DFT results

crystal & symmetry & functional & result \\
\hline
orthorhombic MgPd4Pt & Cmmm, no. 65 & r²SCAN & compression modulus 171 GPa \\
monoclinic CrGdO6Ru & Cc, no. 9 & r2SCAN+U shifted to the HSE06 gap & n_∞ 2.49; clamped-ion dielectric permittivity ε(∞) 6.19; n(589 nm) 2.86; long-wavelength birefringence 0.302; double refraction for 589 nm light 0.560; absorption threshold for vertical transitions at α = 1 μm⁻¹ 2.22 eV \\
hexagonal Ge7Pt9Sc5 & P-6, no. 174 & r²SCAN & mean atomic volume 16.9 Å^3/atom \\
triclinic C16H8Br6IS12 & P-1, no. 2 & r2SCAN+rVV10 & unscreened Drude plasma frequency ħω_p 0.78 eV; minimum unscreened ħω_p over polarizations 0.04 eV; lowest volume plasmon energy E_p 0.52 eV; interband absorption edge 1.16 eV; above-plasmon transparency window width 0.64 eV; solar absorptance α_s (opaque) 84 % \\
orthorhombic GeKNO & Pca2_1, no. 29 & r²SCAN & ratio of bulk to shear moduli (K/G) 2.15; longitudinal wave velocity 5.87 km s⁻¹; shear sound velocity 3.14 km s⁻¹; mean sound velocity v_m 3.51 km s⁻¹; Θ_D 422 K; minimum lattice contribution to the thermal conductivity 1.1 W/m-K \\
Y2O2Se & I4/mmm & r²SCAN & ΔH_f -3.38 eV per atom \\
tetragonal N2NiRa2 & I4/mmm, no. 139 & r²SCAN & theoretical energy gap 1.10 eV \\
orthorhombic ordered Sr0.5Ca0.5Au2 & Immm, no. 71 & r²SCAN & CIELAB lightness L* 76; CIE a* -7; b* value 4; CIELAB chroma 8 \\
ZnSbAsO6 & P-31c & r²SCAN & conduction-band effective mass parallel to the ab plane 0.26 m0; electron effective mass along [001] 0.31 m0 \\
orthorhombic AuGd2LaMg3Pd2 & Amm2, no. 38 & r²SCAN & n(Gd 4f) per atom summed over filled states 7.0; centre of gravity of the occupied Gd 4f states with respect to the Fermi energy -5.69 eV; n(Pd 4d) per atom summed over filled states 9.3; centre of gravity of the occupied Pd 4d states with respect to the Fermi energy -3.39 eV; n(Au 5d) per atom summed over filled states 9.7; centre of gravity of the occupied Au 5d states with respect to the Fermi energy -5.27 eV \\
tetragonal RuSc2Zn2 & I4/mmm, no. 139 & r²SCAN & ε_1 at 633 nm 0.77; imaginary part of the dielectric constant at a wavelength of 633 nm 29 \\
full-Heusler Co2FeGe & - & r²SCAN & average Bader charge of Co -0.16 e; average Bader charge of Fe 0.45 e; average Bader charge of Ge -0.14 e \\
monoclinic Ac2Cs3PmTe6 & C2/m, no. 12 & r2SCAN+rVV10 & hole mass along the a-axis 0.60 m0; hole eff. mass (b direction) 0.61 m0; out-of-plane hole effective mass (⊥ ab) 2.7 m0 \\
monoclinic Ga2Na2S2Se & C2/m, no. 12 & HSE & theoretical lowest direct bandgap 2.62 eV; theoretical band gap with SOC 2.61 eV \\
tetragonal CrPt6Sc & P4/mmm, no. 123 & r²SCAN & largest local spin moment inside an integration sphere 3.26 Bohr magnetons \\
monoclinic CaGaO5Ta & C2/c, no. 15 & HSE & theoretical energy gap 5.31 eV \\